{"formula": "a-InGaO (In:Ga = 1:2)", "case": "O atom (bonded to 1 In and 2 Ga; 3.71 Å from the defect) at an O vacancy (charge +2; the missing O was bonded to 1 In and 2 Ga; nearest metals Ga at 2.0 Å, Ga at 2.1 Å, In at 2.2 Å, Ga at 3.3 Å and Ga at 3.5 Å)", "xc": "r²SCAN", "remark": "not checked against measurements; a learned potential made the glass; without the cell's charged background, about 0.2 eV higher per unit of positive charge; with the core hole its sign may differ", "initial-state O 1s core-level shift (CLS) from the mean O binding energy in the defect-free film [eV]": 0.10, "O 1s binding energy shift in the initial-state approximation, relative to the same atom without the defect [eV]": 0.42}
{"formula": "the aqueous equilibrium [Pt(OH)4(H2O)2] + C2H5NO2 ⇌ [Pt(C2H4NO2)(OH)3(H2O)] + 2 H2O", "case": "ligand, in any protonation state: glycinate", "xc": "PBE0-D3(BJ)/SMD//B3LYP-D4 with no outer waters", "remark": "not checked against measurements, and ωB97M-V/SMD's mean absolute error on binding constants is 9.3 log units", "base-10 logarithm of the equilibrium constant at 25 °C": 17.5}